First-principles data

c-boron nitride, Ag_{B} defect by r2SCAN with HSE06 band edges (remark: a further charge may be stable) -> max. stable charge state q 0.00 e, lowest stable defect charge state -2 e
InAlP2 (space group No. 115), Ca_{Al} defect by r2SCAN with HSE06 band edges (remark: a further charge may be stable; this method missed its lab check) -> max. stable charge state q 0.00 e, lowest stable defect charge state -1 e
InAl3As4 (space group No. 215), Mg_{In} defect, an ordered alloy by HSE06 hybrid DFT (remark: not checked against measurements) -> max. stable charge state q 0.00 e, lowest stable defect charge state -1 e
MgZnSe2 (space group P-4m2), Rh on Mg's site, an ordered alloy by r2SCAN+rVV10 with HSE06 band edges (remark: a charge may not be stable) -> max. stable charge state q 2 e
B-niobium pentoxide (space group No. 15), W_{i} defect by HSE06 hybrid DFT (remark: a lower state may be missing; a further charge may be stable; the guest may have taken a host atom's site; this method missed its lab check) -> max. stable charge state q 6 e
GaAlSb2 (space group No. 115), Ti_{Ga} defect, an ordered alloy by DD-RSH-CAM (remark: this method missed its lab check) -> max. stable charge state q 0.00 e, lowest stable defect charge state -1 e
rutile germanium dioxide (space group No. 136), Pd_{Ge} defect by r2SCAN with HSE06 band edges -> max. stable charge state q 0.00 e, lowest stable defect charge state -1 e
zinc-blende CdS (space group F-43m), Re on Cd's site by DD-RSH-CAM -> max. stable charge state q 3 e, lowest stable defect charge state 0.00 e
monoclinic hafnium oxide, P_{O} defect, on the 4e site with 3 Hf + 1 O neighbours at a mean 2.19 Å by HSE06 hybrid DFT (remark: not checked against measurements) -> max. stable charge state q 7 e
Ga3AlP4 (space group P-43m), Pd on Ga's site, an ordered alloy by HSE06 hybrid DFT -> max. stable charge state q 1 e
HZO (space group No. 2), Au_{i} defect, an ordered alloy by r2SCAN with HSE06 band edges (remark: a further charge may be stable; a lower state may be missing; the carriers may be the host's own) -> max. stable charge state q 3 e, lowest stable defect charge state -1 e
Al2SbAs (space group No. 115), W_{Al} defect, an ordered alloy by HSE06 hybrid DFT -> max. stable charge state q 1 e, lowest stable defect charge state 0.00 e
zircon-type hafnium silicate, Pd_{i} defect by HSE06 hybrid DFT (remark: a lower state may be missing; a further charge may be stable; this method missed its lab check) -> max. stable charge state q 4 e
rhombohedral bismuth selenide, Ta_{Bi} defect by DD-RSH-CAM (remark: a further charge may be stable; this method missed its lab check) -> max. stable charge state q 2 e, lowest stable defect charge state 0.00 e
MgZn7Se8 (space group No. 216), Ir_{Zn} defect, an ordered alloy, on the 4b site with 4 Se neighbours at a mean 2.47 Å by HSE06 hybrid DFT (remark: a charge may not be stable) -> max. stable charge state q 2 e
GaAl3P4 (space group No. 215), Hf_{Ga} defect, an ordered alloy by HSE06 hybrid DFT (remark: a further charge may be stable; this method missed its lab check) -> max. stable charge state q 1 e, lowest stable defect charge state 0.00 e